Calculated properties

| Formula | Symmetry | Theory | Result |
|---|---|---|---|
| La2(SeO4)3 | R-3c | DFT-r2SCAN | V_zz at the La nucleus 2.34 ×10²¹ V/m²; La quadrupolar asymmetry parameter η_Q 0.00; La quadrupolar coupling constant C_Q (absolute value) 11.7 MHz; highest ν_NQR(La) 2.50 MHz; V_zz at the Se nucleus 0.84 ×10²¹ V/m²; Se quadrupolar asymmetry parameter η_Q 0.12 |
| MgCoBr₄ | #12 | r2SCAN+U+rVV10 | V_zz at the Mg nucleus 0.146 ×10²¹ V/m²; Mg quadrupolar asymmetry parameter η_Q 0.60; Mg quadrupolar coupling constant C_Q (absolute value) 0.704 MHz; highest ν_NQR(Mg) 0.199 MHz; V_zz at the Co nucleus 8.29 ×10²¹ V/m²; Co quadrupolar asymmetry parameter η_Q 0.08 |
| LaYCuAg | P4mm | DFT-r2SCAN | V_zz at the La nucleus -6.98 ×10²¹ V/m²; La quadrupolar asymmetry parameter η_Q 0.00; La quadrupolar coupling constant C_Q (absolute value) 34.8 MHz; highest ν_NQR(La) 7.45 MHz; V_zz at the Y nucleus 2.87 ×10²¹ V/m²; Y quadrupolar asymmetry parameter η_Q 0.00 |
| Ca₂ZnPN | #11 | DFT-r2SCAN | V_zz at the Zn nucleus 16.0 ×10²¹ V/m²; Zn quadrupolar asymmetry parameter η_Q 0.50; Zn quadrupolar coupling constant C_Q (absolute value) 47.3 MHz; highest ν_NQR(Zn) 13.6 MHz; V_zz at the P nucleus 0.62 ×10²¹ V/m²; P quadrupolar asymmetry parameter η_Q 0.63 |